Calculated properties

According to r2SCAN meta-GGA, a Zn atom (bonded to 4 O; 3.55 Å from the defect) at an O vacancy (charge +2; the missing O was bonded to 3 In and 1 Ga; nearest metals In at 2.2 Å, Ga at 2.2 Å, In at 2.4 Å, In at 2.9 Å and Zn at 3.5 Å) in amorphous InGaZnO4 (remark: not checked against measurements; a learned potential made the glass; without the cell's charged background, about 0.2 eV higher per unit of positive charge; with the core hole its sign may differ) has an initial-state Zn 1s binding energy relative to the average for zinc in the defect-free film of 0.41 eV and a defect-induced initial-state shift in the Zn 1s binding energy of the same atom of 0.19 eV.